Within rev-vdW-DF2, the reaction Al(CH3)3* + RhCl(CO)2* → Al(CH3)3Cl* + Rh(CO)2* on Rh(211) (remark: this method puts whole depositions too far uphill; a pose with a barely broken bond is lower) is found to have a reaction energy E_rxn, non-interacting separate adsorbates of 0.76 eV. Within rev-vdW-DF2//r2SCAN+rVV10, the reaction HfCp(NMe2)3 → Hf(C5H5)(NMe2)2* + NMe2* (HfCp(NMe2)3 = (cyclopentadienyl)tris(dimethylamido)hafnium) at a full inhibitor layer of ethanol (bound by EtOH → C2H5O* + ½ H2; 5.7 per nm²) on bare Ru(0001) surface (in-plane cell area 1.57 nm²) (remark: not checked against measurements; a product has no bond to the surface, and might desorb; includes a rearrangement of the surface; the inhibitors move aside, over an unknown barrier) is found to have a ΔEr for forming the adsorbed products from the non-interacting reactants of -0.71 eV. Within optB88-vdW//rev-vdW-DF2, the reaction Co(tmeda)Cl2* + H* → Co(tmeda)Cl* + HCl* on Co/Si-terminated CoSi(100) (tmeda: tetramethylethylenediamine) (remark: this method puts whole depositions too far uphill) is found to have a reaction energy E_rxn, non-interacting separate adsorbates of 1.19 eV. The reaction O-H* + (O)2HfCl2* → (O)3HfCl* + HCl (later ligand exchange; following O-H* + HfCl4 → O-HfCl3* + HCl and then O-H* + O-HfCl3* → (O)2HfCl2* + HCl; the grafted Hf is bonded to three O of the surface; one surface proton has also moved) on m-HfO2(001) surface hydroxylated with 7.6 bridge-bonded OH per nm² (in-plane supercell area 1.06 nm²) was studied in r2SCAN+rVV10 (remark: not checked against measurements; may be largely strain), where its reaction energy to the separated products equals 1.88 eV, its E_rxn, adsorbed final state, no desorption equals 1.51 eV and its E_des of the gaseous product equals 0.36 eV. The reaction Hf(NO3)4 → HfN4O12* (with its ring open) at a full inhibitor layer of (dimethylamino)trimethylsilane (bound by SiMe3(NMe2) → SiC5H14N* + ½ H2; 2.0 per nm²), less one molecule per cell, on bare W(110) surface (in-plane cell area 1.48 nm²) was studied in r2SCAN+rVV10 (remark: not checked against measurements; other bonds change too), where its ΔEr for forming the adsorbed products from the non-interacting reactants equals -20.65 eV. The reaction C4H10O3P* → C4H9* + HO3P* at a full inhibitor layer of butylphosphonic acid (bound by BuPO3H2 → PC4H10O3* + ½ H2; 5.4 per nm²) on bare Cu(111) surface (in-plane cell area 1.48 nm²) was studied in rev-vdW-DF2//r2SCAN+rVV10 (remark: r2SCAN+rVV10 missed its lab check on layers' densities and losses; other bonds change too; the products may lie far above their lowest places), where its reaction energy to the adsorbed products equals 2.54 eV. Within RPBE//rev-vdW-DF2, Mo(C2H5)F3* → Mo(C2H5)F2* + F* on Mo(110) (remark: this method puts whole depositions too far uphill) is found to have a reaction energy E_rxn, non-interacting separate adsorbates of -0.17 eV. the bond-breaking step that turns adsorbed SiHI2 into adsorbed SiHI plus iodine adatom on Ni/Si-terminated NiSi(111) was studied in rev-vdW-DF2 (remark: not checked against measurements), where its reaction energy E_rxn, non-interacting separate adsorbates equals -0.65 eV. Within optB88-vdW//rev-vdW-DF2, the splitting of SiI2OH* into SiI2* and OH* on the tetragonal WSi2(112) surface with silicon as the outermost layer (remark: not checked against measurements; a pose with a barely broken bond is lower) is found to have a reaction energy E_rxn, non-interacting separate adsorbates of -0.32 eV. Within r2SCAN+rVV10, the reaction N-H* + MoCl5 → N-MoCl4* + HCl at a full inhibitor layer of butylamine (bound by BuNH2 → C4H11N*; 1.7 per nm²), less one molecule per cell, on amorphous Si3N4 with 4.3×10¹⁴ cm⁻² NH2 and 4.3×10¹⁴ cm⁻² NH (in-plane cell area 1.16 nm²) (remark: not checked against measurements; its edge-sharing tetrahedra may be unusually reactive; one patch of a glass that a learned potential made; the slab has a lower form) is found to have a ΔEr for forming the adsorbed products from the non-interacting reactants of -1.82 eV. splitting of chemisorbed AlCl3 into adsorbed AlCl2 and a chlorine adatom on Al-terminated θ-CuAl2(001) was studied in optB88-vdW//rev-vdW-DF2 (remark: this method puts whole depositions too far uphill), where its reaction energy E_rxn, non-interacting separate adsorbates equals 0.01 eV. Within ωB97M-V//r2SCAN+rVV10, the reaction O-H* + Hf(MeCp)2Me2 → O-Hf(MeCp)2Me* + CH4 (Hf(MeCp)2Me2 = dimethylbis(methylcyclopentadienyl)hafnium) on amorphous SiO2 with a methylated surface, used as a model of SiOCH, having 2.8 Si-CH3 and 1.4 OH per square nanometer (in-plane cell area 1.45 nm²) (remark: not checked against measurements; one patch of a glass that a learned potential made; the slab may have a lower form) is found to have a ΔEr for forming the adsorbed products from the non-interacting reactants of -2.87 eV, a reaction energy including product desorption, relative to the separated reactants of -2.70 eV and a product desorption energy of 0.17 eV. the surface reaction NH3(ads) + Cl(ads) → NH2(ads) + HCl(ads) on Al/Sc-terminated Al3Sc(111) was studied in rev-vdW-DF2 (remark: not checked against measurements), where its reaction energy E_rxn, non-interacting separate adsorbates equals 1.38 eV. the CH2NH* → CH2* + NH* step on the Si-terminated ZrSi2(021) slab (bulk axes ordered c < a < b) was studied in r2SCAN+rVV10//rev-vdW-DF2 (remark: not checked against measurements), where its reaction energy E_rxn, non-interacting separate adsorbates equals -1.00 eV. Within HSE06-D3(BJ)//r2SCAN+rVV10, the reaction OH* + triazole → C2H2N3* + H2O (triazole = 1,2,4-triazole) on amorphous Al2O3 film surface with an areal OH density of 7.2/nm² (in-plane cell area 1.11 nm²) (remark: not checked against measurements; one patch of a glass that a learned potential made; other bonds change too; the slab has a lower form) is found to have a ΔEr for forming the adsorbed products from the non-interacting reactants of -0.64 eV, a reaction energy including product desorption, relative to the separated reactants of -0.07 eV and a product desorption energy of 0.57 eV. CCHCH(C)O* → CCHCHC* + O* on Ir(211) was studied in optB88-vdW//rev-vdW-DF2 (remark: not checked against measurements), where its reaction energy E_rxn, non-interacting separate adsorbates equals -1.09 eV. Within optB88-vdW//r2SCAN+rVV10, the reaction [C2H5O]* + Hf(NMe2)4 → NMe2* + [C2H5O]Hf(NMe2)3 (Hf(NMe2)4 = tetrakis(dimethylamido)hafnium) at a full inhibitor layer of ethanol (bound by EtOH + OH* → C2H5O* + H2O; 4.5 per nm²), less one molecule per cell, on hydroxylated monoclinic ZrO2(-111), with 4.5 bridging OH per nm² (1.33 nm² cell) (remark: not checked against measurements) is found to have a reaction energy including product desorption, relative to the separated reactants of 1.89 eV. C2H5* → C2H4* + H* on the Al-terminated Al3Ta(110) surface was studied in rev-vdW-DF2 (remark: not checked against measurements), where its reaction energy E_rxn, non-interacting separate adsorbates equals 0.79 eV. Within HSE06-D3(BJ)//r2SCAN+rVV10, the reaction SiH2Cl* → SiHCl* + H* (decomposition of an adsorbed fragment; the group's H moves to a surface Ge atom that is bonded to its site, and its Si atom bonds to a surface Ge atom that is bonded to its site) at neighbouring atoms of two dimers in one row (Ge-SiH2Cl and Ge-Cl) on otherwise unpassivated Ge(001)-(2×1) (in-plane supercell area 2.56 nm²) (remark: not checked against measurements) is found to have a reaction energy for forming the product at the most favorable site found of -0.13 eV. Within r2SCAN+rVV10//rev-vdW-DF2, the reaction CH3NCH* → CH3* + HCN* on Si/Ti-terminated Ti5Si3(0001) (remark: not checked against measurements; run without spin, with rev-vdW-DF2's change with spin added; the program warned about an electronic state) is found to have a reaction energy E_rxn, non-interacting separate adsorbates of -1.90 eV. Within RPBE//rev-vdW-DF2, the bond-breaking step that turns adsorbed CH3NCH into adsorbed CH2NCH plus hydrogen adatom on Al/Ir-terminated IrAl(110) (remark: not checked against measurements) is found to have a reaction energy E_rxn, non-interacting separate adsorbates of 0.44 eV. Within RPBE//rev-vdW-DF2, CH2CCHC(CH2)OH(ads) → CH2CCHC(CH2)O(ads) + H(ads) on Si-terminated PtSi(011) (axes b < a < c) (remark: not checked against measurements) is found to have a reaction energy E_rxn, non-interacting separate adsorbates of -0.75 eV. Within r2SCAN+rVV10, the reaction O-H* + Hf(NMe2)4 → O-Hf(NMe2)3* + HNMe2 (with further changes of bonds; Hf(NMe2)4 = tetrakis(dimethylamido)hafnium) on TiN(111) + 1 ML O (next-layer N sites) + 1/3 ML H (on O) (in-plane cell area 0.93 nm²) (remark: not checked against measurements; other bonds change too) is found to have a reaction energy including product desorption, relative to the separated reactants of -3.21 eV. the reaction SiHN(CH3)2* → SiN(CH3)2* + H* on Si-terminated NbSi2(10-12) was studied in rev-vdW-DF2 (remark: not checked against measurements), where its reaction energy E_rxn, non-interacting separate adsorbates equals -0.25 eV.